Simulation summary

Os (P63/mmc), in tension along [2-1-10], other stresses relaxed by r2SCAN meta-GGA => shortest interatomic distance d(Os–Os) at the highest stress for pairs that were neighbours before straining 2.62 angstrom, length of the longest original Os–Os bond at the stress maximum 3.08 angstrom